{"compound": "monoclinic W2Sc2C3", "space_group": "C2/m, No. 12", "system": "(001) slab, 10.3 Å thin film", "method": "HSE12", "theoretical E_g [eV]": 0.00}
{"compound": "hexagonal CrHfP", "space_group": "P-62m, No. 189", "system": "(10-10) slab, 17.0 Å thin film", "method": "DFT-PBEsol", "E_vac − E_F [eV]": 4.02}
{"compound": "monoclinic Zr8N3O2", "space_group": "C2/m, No. 12", "method": "SevenNet-l3i5 (machine-learned potential)", "ΔE_f [eV/atom]": -1.60}
{"compound": "monoclinic InAg2Sr2", "space_group": "C2/c, No. 15", "system": "(010) slab, 12.2 Å thin film", "method": "HSE12s", "E_vac − E_F [eV]": 2.93}
{"compound": "Ba4SbTe2Cl", "space_group": "I4/mmm", "system": "S substituting for Cl, 1 in 5", "method": "DFT (r2SCAN)", "length of lattice vector a [Å]": 6.967, "cell parameter along the c axis [Å]": 13.96, "average distance from the dopant site to its 6 nearest neighbors [Å]": 3.309, "ΔV/V (per-atom volumes) [%]": -0.502}
{"compound": "tetragonal CuRhHf4", "space_group": "P4/mmm, No. 123", "system": "(110) slab, 9.0 Å thin film", "method": "DFT (r2SCAN)", "E_vac − E_F [eV]": 3.97}
{"compound": "monoclinic KAsF6", "space_group": "C2/m, No. 12", "system": "(010) slab, 11.5 Å thin film", "method": "hybrid DFT (HSE06)", "electron affinity (EA) [eV]": 2.88}
{"compound": "rhombohedral SnFeLa2O6", "space_group": "R-3, No. 148", "system": "(11-20) slab, 11.6 Å thin film", "method": "HSEsol", "remark": "not the ground state", "electron affinity (EA) [eV]": 2.86}
{"compound": "cubic SnRh3", "space_group": "Pm-3m, No. 221", "system": "(111) slab, 6.8 Å thin film", "method": "DFT (r2SCAN)", "E_vac − E_F [eV]": 4.61}
{"compound": "tetragonal Co8Si", "space_group": "I4/mmm, No. 139", "system": "(110) slab, 10.4 Å thin film", "method": "DFT-PBEsol", "magnetization M [μB per atom]": 1.29}
{"compound": "SrCa3Ag8Al8", "space_group": "I4mm", "method": "hybrid DFT (HSE06)", "ΔE_f [eV/atom]": -0.22}
{"compound": "tetragonal In2SbTe", "space_group": "P4/mmm, No. 123", "method": "hybrid DFT (HSE06)", "remark": "doubtful: it includes the strain energy of another functional's geometry", "ΔE_f [eV/atom]": -0.21}
{"compound": "eta2-CuAl", "system": "Hg at the Al position (HgAl) (next to 5 Al and 6 Cu), substitution level 1/15", "method": "mBEEF", "remark": "doubtful: it includes the strain energy of another functional's geometry", "substitution energy [eV]": 0.81}
{"compound": "tetragonal GaAuPt6", "space_group": "P4/mmm, No. 123", "system": "Li at the Au position (LiAu), substitution level 1/4", "method": "hybrid DFT (HSE06)", "D(E) averaged from about 0.4 eV below to about 0.4 eV above E_F [states/eV per atom]": 0.664}
{"compound": "CaF2-type CoSi2", "system": "Ir at the Si position (IrSi), substitution level 1/32", "method": "r2SCAN+rVV10", "D(E) averaged from about 0.4 eV below to about 0.4 eV above E_F [states/eV per atom]": 0.338}
{"compound": "D03 GaFe3", "expt.": "ordered moment = 1.5 μB (for Fe, 298 K, site A)", "method": "DFT-PBEsol", "D(E) averaged from about 0.4 eV below to about 0.4 eV above E_F [states/eV per atom]": 0.995, "DOS spin polarization near E_F [%]": -24.27, "largest local spin magnetic moment μ_spin [Bohr magnetons]": 2.410}
{"compound": "La4GeP2Se", "space_group": "P-1", "method": "optPBE-vdW", "D(E) averaged from about 0.4 eV below to about 0.4 eV above E_F [states/eV per atom]": 0.355}
{"compound": "tetragonal Pb2AlZr5", "space_group": "I4/mcm, No. 140", "method": "MACE-MPA-0 (machine-learned potential)", "ΔE_f [eV/atom]": -0.36}
{"compound": "CaScPt2Al", "space_group": "I-4m2", "method": "r2SCAN+SOC", "D(E) averaged from about 0.4 eV below to about 0.4 eV above E_F [states/eV per atom]": 0.500}
{"compound": "tetragonal ordered Hf0.5Zr0.5O2", "space_group": "I4_1md, No. 109", "system": "neutral Zr-on-Hf antisite defect (ZrHf), 24-atom host supercell, chemical potentials taken from the elemental phases", "method": "DFT-PBEsol", "ΔE_f [eV]": 0.07}
{"compound": "hexagonal Al3Ni2Ce", "space_group": "P6/mmm, No. 191", "system": "neutral vacant Ce site (VCe), 36-atom host supercell, chemical potentials taken from the elemental phases", "method": "DFT (LDA)", "remark": "doubtful: it includes the strain energy of another functional's geometry", "ΔE_f [eV]": 4.78}
{"compound": "tetragonal CrCo2S4", "space_group": "P-42m, No. 111", "method": "vdW-DF-C09", "remark": "doubtful", "average volume per atom [Å³ per atom]": 17.4}
{"compound": "rhombohedral Pd3SbO8", "space_group": "R-3m, No. 166", "system": "neutral H in an interstitial position (H_{i}), 24-atom host supercell, chemical potentials taken from the elemental phases", "method": "DFT (r2SCAN)", "ΔE_f [eV]": -1.03}
{"compound": "monoclinic V2Ta3C5", "space_group": "C2/m, No. 12", "system": "B at the C position (B_{C}) (next to 3 Ta and 3 V), substitution level 1/15", "method": "hybrid DFT (HSE06)", "substitution energy [eV]": 0.07}
{"compound": "tetragonal SnGa3Ag12", "space_group": "P4/mmm, No. 123", "system": "Pb at the Ga position (PbGa) (site 2 of 2), substitution level 1/6", "method": "MS0", "D(E) averaged from about 0.4 eV below to about 0.4 eV above E_F [states/eV per atom]": 0.301}
{"compound": "tetragonal BaSe2S", "space_group": "P-42_1m, No. 113", "method": "SevenNet-l3i5 (machine-learned potential)", "lowest q = 0 optical phonon frequency ν_opt (minus sign if imaginary) [cm-1]": -37.49}
{"compound": "rhombohedral AlSc3O6", "space_group": "R-3, No. 148", "system": "P at the O position (PO) (site 2 of 2), substitution level 1/24", "method": "DFT (r2SCAN)", "net magnetic moment of the simulation cell (spin only) [Bohr magnetons]": 1, "largest local spin magnetic moment μ_spin [Bohr magnetons]": 0.454}
{"compound": "monoclinic ordered Cd0.375Zn0.625S0.25Te0.75", "space_group": "Cm, No. 8", "system": "neutral vacant Cd site (VCd) (next to 4 Te), 32-atom host supercell, chemical potentials taken from the elemental phases", "method": "r2SCAN+D3(BJ)", "remark": "doubtful", "ΔE_f [eV]": 2.14}
{"compound": "hexagonal AlCuY", "space_group": "P-62m, No. 189", "method": "DFT-PBEsol", "D(E) averaged from about 0.4 eV below to about 0.4 eV above E_F [states/eV per atom]": 0.540}
{"compound": "monoclinic In2Pd7Ba3", "space_group": "C2/m, No. 12", "system": "(100) slab, 4.7 Å thin film", "method": "DFT-PBEsol", "E_vac − E_F [eV]": 3.11}
{"compound": "cubic Zn4AgCu3Hf4Mg4", "space_group": "P-43m, No. 215", "method": "DFT-PBEsol", "ΔE_f [eV/atom]": -0.15}
{"compound": "tetragonal Sn2MoO6", "space_group": "P4_2/mnm, No. 136", "system": "(001) slab, 14.6 Å thin film", "method": "DFT (r2SCAN)", "E_vac − E_F [eV]": 4.34}